Calculated properties

At the rev-vdW-DF2 level, the band of the Si-Si stretch of SiH2 bonded to two Si (mixed with the Si-Si stretch of SiH3 bonded to Si; motion of the slab's own bonds; one mode per cell) at the reacting site before the step Si2H5* → SiH* + SiH4(g) (at two bonded surface atoms (Si-Si2H5 and Si-H)) on otherwise H-terminated Si(110) (1.3 nm² cell) (remark: not checked against measurements; less sure, as it couples to atoms that were held) shows an integrated IR absorption intensity per cell, polarised along the surface normal of 0.0 km/mol. At the r2SCAN+rVV10 level, the band of the Si-O stretch of OH bonded to Si (mixed with the bend of OH bonded to Si; motion of the slab's own bonds; 4 modes per cell) at the reacting site before the step O-H* + Si(nPr)(OMe)3 → O-Si(nPr)(OMe)2* + MeOH on α-cristobalite SiO2(101) surface with 4.9 single silanol groups per nm² (1.6 nm² cell) (remark: not checked against measurements) shows an integrated IR absorption intensity per cell, polarised along the surface normal of 430 km/mol. At the rev-vdW-DF2 level, the band of the bend of NH bonded to Mo and N (mixed with the rock of NH2 bonded to N; the higher in wavenumber of 2 such; one mode per cell) at the reacting site after the step N-MoF5* + N2H4 → N-MoF4(NHNH2)* + HF (earlier: MoF6 binds at N-H and loses F as HF; one surface proton had also moved) on NH2/NH-terminated β-Si3N4(0001) (6.0 NH2 nm⁻², 6.0 NH nm⁻²) (1.5 nm² cell) (remark: not checked against measurements; the product may have lower forms) shows an integrated IR absorption intensity per cell, polarised along the surface normal of 0.3 km/mol. At the rev-vdW-DF2 level, the band of the rock of CH3 bonded to N (the 2nd highest in wavenumber of 3 such; one mode per cell) at the reacting site after the step Ge-H* + SiMe3(NMe2) → Ge-NMe2* + SiHMe3 on H-terminated Ge(100)-(2×1) (one H per dimer atom) (1.3 nm² cell) (remark: not checked against measurements; the product may have lower forms) shows an integrated IR absorption intensity per cell, polarised along the surface normal of 1.0 km/mol. At the PBEsol level, the band of the skeletal bend at C bonded to three C (2 modes per cell) at the reacting site after the step O-H* + Hf(MeCp)2Me(OMe) → O-Hf(MeCp)2(OMe)* + CH4 on hydroxylated α-Al2O3(0001) surface with 15.3 bridging OH groups per nm² (1.4 nm² cell) (remark: not checked against measurements; the product may have lower forms) shows an integrated IR absorption intensity per cell, polarised along the surface normal of 9.3 km/mol. At the PBEsol level, the band of the O-H stretch of OH bonded to Hf (one mode per cell) at the reacting site before the step O-H* + SiMe2(NMe2)2 → O-SiMe2(NMe2)* + HNMe2 on hydroxylated (-111)-oriented monoclinic HfO2 surface with 2.3 × 10¹⁴ terminal and 2.3 × 10¹⁴ bridging OH per cm² (1.3 nm² cell) (remark: not checked against measurements; rough, from few k-points) shows an infrared intensity per cell, sum of the two in-plane polarizations of 9.7 km/mol. At the PBEsol level, the band of the wag of NH2 bonded to Al (mixed with the rock of NH2 bonded to Al; the 2nd highest in wavenumber of 3 such; 2 modes per cell) on AlN(0001) with a full mixed monolayer on the first-layer Al atoms (75% NH2, 25% NH3) (1.0 nm² cell) (remark: not checked against measurements; the slab has an unscreened polarization field; rough, from few k-points) shows an infrared intensity per cell, sum of the two in-plane polarizations of 420 km/mol.